Calculated properties

ZrMoZn4 (F-43m), +0.5% isotropic strain within the (111) plane / DFT (LDA) / electronic DOS in a window of about ±0.2 eV centered on the Fermi energy: 0.478 states/eV per atom / E_strained − E_unstrained: 0.740 meV atom⁻¹ / direction-averaged in-plane stress σip (positive for tension): 1.514 GPa
ordered Ba0.5Sr0.5CaOTe (P3m1), +3.6% isotropic strain within the (0001) plane / CHGNet 0.3.0 (machine-learned potential) / E_strained − E_unstrained: 11.03 meV atom⁻¹ / direction-averaged in-plane stress σip (positive for tension): 1.531 GPa
Cd2YSi2 (I4/mmm) / MS1 / electronic DOS in a window of about ±0.2 eV centered on the Fermi energy: 0.265 states/eV per atom
Li3SbS4 (P-43m), -0.5% isotropic strain within the (001) plane / DFT (r2SCAN) / minimum optical phonon frequency ω_min at the Γ point (imaginary modes negative): 125.5 1/cm / direction-averaged optical dielectric constant: 4.184 / direction-averaged n(0): 2.046
Ta2TiMoP4 (P3m1) / hybrid DFT (HSE06) / electronic DOS in a window of about ±0.2 eV centered on the Fermi energy: 0.221 states/eV per atom
La3LuAg4O4 (I4mm) / hybrid DFT (HSE06) / electronic DOS in a window of about ±0.4 eV centered on the Fermi energy: 0.186 states/eV per atom
RbLiCd3O4 (Cm), +0.5% uniaxial strain parallel to [010] / evGW0@r²SCAN / calculated minimum direct band gap: 1.984 eV
ordered Ge1.5Sn0.5O3 (R-3) / MACE-MPA-0 (machine-learned potential) / modulus of rigidity (Hill average): 54.38 GPa / isotropic Young's modulus in the Voigt–Reuss–Hill (VRH) scheme: 135.7 GPa / single-crystal elastic constant C11: 201.2 GPa / single-crystal elastic constant C12: 101.2 GPa / single-crystal elastic constant C13: 22.63 GPa / single-crystal elastic constant C33: 146.4 GPa
scheelite CaWO4, 6 GPa / DFT (r2SCAN) / minimum optical phonon frequency ω_min at the Γ point (imaginary modes negative): 82.28 1/cm
NbW2VC4 (Cmm2) / DFT (r2SCAN) / volume: 10.4 A^3/atom
BaSr2CaTe4 (P2/m) / MN15 / calculated E_gap: 3.43 eV
SbF3 (Ama2), 1 GPa / r²SCAN+D3(BJ) / minimum optical phonon frequency ω_min at the Γ point (imaginary modes negative): 61.71 1/cm